Mg3Zn5O8 [Cm], -1.5% uniaxial strain along [100], other dimensions held by DFT-PBEsol -> hole effective mass m$_h$* harmonically averaged over directions 0.699 m₀, strain energy 1.735 meV/atom, σ (uniaxial, tension positive) -2.783 GPa
YGa$_2$N$_3$ [P-3m1, #164] by DFT-PBE -> hole effective mass m$_h$* harmonically averaged over directions 0.695 m₀, isotropic shear modulus μ (Hill approximation) 73.26 GPa, Hill-averaged Young's modulus 192.9 GPa, elastic constant C$_{11}$ 321.3 GPa, elastic constant C$_{12}$ 122.7 GPa
ScGaO3 [R-3], on the lattice of InGaO3 by DFT (LDA) -> hole effective mass m$_h$* harmonically averaged over directions 1.622 m₀
sodium hexafluoroindate [Fm-3m, #225] by DFT-r2SCAN (remark: doubtful) -> hole effective mass m$_h$* harmonically averaged over directions 2.847 m₀
LuBiSc$_2$O$_6$ [P4/mmm, #123], same cell size and shape as LuBiAl$_2$O$_6$ by DFT-PBE (remark: doubtful) -> hole effective mass m$_h$* harmonically averaged over directions 0.779 m₀
AuHO [Aem2, #39], (100) in-plane biaxial strain of -0.8% by r²SCAN+D3(BJ) -> hole effective mass m$_h$* harmonically averaged over directions 0.409 m₀, strain energy 0.483 meV/atom, half-trace of the in-plane stress tensor (compression negative) -0.565 GPa
scandium nitride [P6$_3$/mmc, #194], (0001) in-plane biaxial strain of +1.5%, no out-of-plane cell relaxation by DFT (LDA) (remark: doubtful: the gap is so narrow that the bands may be inverted) -> hole effective mass m$_h$* harmonically averaged over directions 0.339 m₀
NaLi$_2$F$_3$ [I4/mmm, #139], uniaxial strain ∥ [001]: -2% by DFT-PBE (remark: doubtful) -> hole effective mass m$_h$* harmonically averaged over directions 2.362 m₀
W$_4$S$_3$Se$_5$ [P3m1, #156], (0001) in-plane biaxial strain of +2% by rev-vdW-DF2 -> hole effective mass m$_h$* harmonically averaged over directions 0.733 m₀, strain energy 11.43 meV/atom, half-trace of the in-plane stress tensor (compression negative) 4.626 GPa
BeY2P2S [P-6m2] by revTPSS -> hole effective mass m$_h$* harmonically averaged over directions 0.482 m₀
NaCuS [P4/nmm, #129] by DFT-r2SCAN -> hole effective mass m$_h$* harmonically averaged over directions 0.546 m₀
Ga$_2$Ge$_4$O$_{11}$ [P-1, #2] by DFT (LDA) -> hole effective mass m$_h$* harmonically averaged over directions 3.718 m₀
sodium germanate [Cmc2$_1$, #36], 20 GPa by DFT-PBEsol -> hole effective mass m$_h$* harmonically averaged over directions 1.114 m₀
Na2KS3 [Amm2], +2.25% uniaxial strain along [100] by GLLB-SC -> hole effective mass m$_h$* harmonically averaged over directions 1.720 m₀
HfZrGe$_2$O$_8$ [I-4, #82] by LAK (remark: doubtful) -> hole effective mass m$_h$* harmonically averaged over directions 1.536 m₀
CSi$_2$O$_6$ [C222, #21] by PW91 (remark: doubtful) -> hole effective mass m$_h$* harmonically averaged over directions 2.401 m₀
Zr$_3$Ge$_3$N$_8$ [R3, #146] by BLYP -> hole effective mass m$_h$* harmonically averaged over directions 1.375 m₀
Pb2Nb2O7 [Fd-3m] by DFT-PBEsol -> hole effective mass m$_h$* harmonically averaged over directions 1.724 m₀
Mg$_5$ZnO$_6$ [C2/m, #12], (001) in-plane biaxial strain of +1.2% by PBE+D3 (remark: doubtful) -> hole effective mass m$_h$* harmonically averaged over directions 2.148 m₀
cadmium metastannate [C2/m, #12], (100) in-plane biaxial strain of -2.4%, no out-of-plane cell relaxation by DFT (LDA) (remark: doubtful) -> hole effective mass m$_h$* harmonically averaged over directions 1.068 m₀
Ag$_2$PbGeSe$_4$ [I-4, #82], uniaxial strain ∥ [110]: +1% by DFT-PBE (remark: doubtful) -> hole effective mass m$_h$* harmonically averaged over directions 0.624 m₀
In$_4$SeS$_3$ [Pm, #6], +3.6% shear, axes [001] and [010] by DFT-PBEsol -> hole effective mass m$_h$* harmonically averaged over directions 0.301 m₀, strain energy 2.032 meV/atom, σ$_{shear}$ 0.789 GPa
Ag6 Cr1 O8 Si1 [R3], using the Ag$_6$SiMoO$_8$ cell parameters by PBEsol+U (remark: doubtful: it relaxed to a cell whose proportions differ from the given one's by over 8%) -> hole effective mass m$_h$* harmonically averaged over directions 2.257 m₀
SnSiO$_4$ [Cmmm, #65], (001) in-plane biaxial strain of +1% by PBEsol+D3(BJ) -> hole effective mass m$_h$* harmonically averaged over directions 1.369 m₀